Computed values

NiGeO<sub>3</sub> (#148)
functional: DFT (PBEsol)
formation enthalpy: -1.29 eV atom⁻¹

Hf<sub>6</sub>MoCu (#47)
functional: HISS
density of electronic states g(E) within roughly 0.2 eV on either side of the Fermi level: 0.864 states/eV per atom

PbSnSe<sub>2</sub> (#38)
functional: HSE06 hybrid DFT
electron effective mass m*: 0.21 m_0

ZrTiPd<sub>2</sub>Si<sub>2</sub> (#82)
functional: DFT-LDA
remark: doubtful: it includes the strain energy of another functional's geometry
formation enthalpy: -0.29 eV atom⁻¹

YScSb (I4/mmm)
functional: r2SCAN meta-GGA
formation enthalpy: -0.99 eV atom⁻¹

HfMo5 (Cmmm)
functional: HSE06 hybrid DFT
K<sub>0</sub>: 245 GPa

Ag<sub>2</sub>TeCl<sub>6</sub> (#148), -0.5% biaxial strain in the (11-20) plane
functional: PET-OMAD-S+D3(BJ) (machine-learned potential)
mean atomic volume: 23.2 A^3/atom

La<sub>2</sub>Y<sub>3</sub>ScSe<sub>9</sub> (#156)
functional: SevenNet-0+D3(BJ) (machine-learned potential)
formation enthalpy: -1.84 eV atom⁻¹